Simulation summary

PBEsol gives Al2B6P2Sb5As (Cm) a heat of formation of 0.31 eV per atom.

GAM gives MgSc2GeO6 (R3) (remark: doubtful: it includes the strain energy of another functional's geometry) a heat of formation of -2.41 eV per atom.

TPSS predicts that W3Pt (Pm-3n) (remark: doubtful: it includes the strain energy of another functional's geometry) has a heat of formation of 0.03 eV per atom.

MACE-MPA-0 (machine-learned potential) predicts that V2AgGa (P21/m) has a heat of formation of -0.01 eV per atom.

rev-vdW-DF2 gives Nb4Rh (R-3m) (remark: doubtful: it includes the strain energy of another functional's geometry) a heat of formation of -0.16 eV per atom.

LDA gives ordered SnS0.5Te0.5 (Pmc21) a heat of formation of -0.36 eV per atom.

OFR2 predicts that PtNiCu3 (Imm2) (remark: doubtful: it includes the strain energy of another functional's geometry) has a heat of formation of -0.03 eV per atom.

rev-vdW-DF2 predicts that a two-dimensional crystal of ordered In0.5Ga0.5S (Cm) (1 layer) has a heat of formation of -0.51 eV per atom.

r2SCAN gives PbGeSn2Se3Te (Amm2) (remark: doubtful: it includes the strain energy of another functional's geometry) a heat of formation of -0.34 eV per atom.

SevenNet-l3i5 (machine-learned potential) predicts that PdNiAu6 (I4/mmm) has a heat of formation of 0.04 eV per atom.

LDA predicts that Y5Au4Al (P4/mmm) has a heat of formation of -0.81 eV per atom.

r2SCAN gives Ca4Zn2Al (R-3m) a heat of formation of -0.16 eV per atom.

PET-OMat-S+D3(BJ) (machine-learned potential) predicts that ordered As2Te1.5S1.5 (Cm) has a heat of formation of -0.08 eV per atom.

PET-OMat-S (machine-learned potential) predicts that La2PTe (R3m) has a heat of formation of -1.63 eV per atom.

OFR2 predicts that MoAs2 (C2/m) (remark: doubtful: it includes the strain energy of another functional's geometry) has a heat of formation of -0.28 eV per atom.

PBEsol predicts that ordered Ta0.75Nb0.25Pt2 (Immm) has a heat of formation of -0.73 eV per atom.

PET-OMat-S (machine-learned potential) predicts that Li2CuSn2 (I41/amd) has a heat of formation of -0.31 eV per atom.

GAM gives Sr2Cu2BiSb (C2/m) (remark: doubtful: it includes the strain energy of another functional's geometry) a heat of formation of -0.25 eV per atom.

MS2 gives HfTi2Ir2PdZnIn2 (Amm2) (remark: doubtful: it includes the strain energy of another functional's geometry) a heat of formation of -0.59 eV per atom.

HSE06 gives Rb2PdPtO4 (Amm2) (remark: doubtful: it includes the strain energy of another functional's geometry) a heat of formation of -0.80 eV per atom.

r2SCAN predicts that Sr2AuBi (Fm-3m) has a heat of formation of -0.98 eV per atom.

HSE06 gives MoNi8 (I4/mmm) (remark: doubtful: it includes the strain energy of another functional's geometry) a heat of formation of 0.17 eV per atom.

PBEsol gives V3SbRh12 (Im-3m) a heat of formation of -0.36 eV per atom.

HSE06 gives NaLi3C2O6 (P-3m1) a heat of formation of -1.77 eV per atom.